Simulation summary

At the r²SCAN level, the intermetallic Ag2PdSn (100) surface (Pmmn, No. 59) (4.7 Å thick) shows a vacuum work function of 4.28 eV. According to PBEsol, a (100)-oriented slab of intermetallic TiGa3 (approx. thickness 8 Å, Ge instead of the outermost Ga) has a mean NN distance of 2.654 Å, a z_max − z_min of the atomic positions of 6.079 Å and a nearest-neighbour separation between a substitutional atom and the host film of 2.646 Å. According to HSE06@PBE, the (010) surface of AlTaO4 (C2/c) (5.0 Å film) has a calculated direct band gap of 5.101 eV. At the PBE level, the (11-20) surface of Ga2Al3As5 (gallium aluminum arsenide) (R3m, No. 160) (6.1 Å thick) shows an E_vac − E_VBM of 5.21 eV. According to PBEsol, the (11-20) surface of HfZrRu2Sb2 (hafnium zirconium ruthenium antimonide) (R3m, No. 160) (6.6 Å thick) (remark: doubtful: the cell's symmetry or starting geometry may have kept it from a lower structure) has a surface energy γ of 1.63 J/m². According to PBEsol, GeSi11 (Cm, No. 8) has a calculated widest gap in the density of states around E_F of 0.279 eV and a calculated highest occupied to lowest unoccupied eigenvalue gap of 0.279 eV. At the PBEsol level, a neutral vacancy on the gallium sublattice (V_{Ga}) (site 2 of 2) in In2GaN3 (indium gallium nitride) (P3m1, No. 156) (36-atom supercell) shows a mean radial displacement of the defect's first coordination shell (positive outward) of 0.509 Å and a displacement d_max of the most displaced host atom of 0.639 Å. According to PBE, substitutional selenium on the phosphorus site (Se_{P}) in Ga4P3Sb (P-43m, No. 215) (1 of 12 replaced) (remark: doubtful) has a M_tot per cell of 0.328 μ_B and a maximum local spin moment of 0.009 μ_B.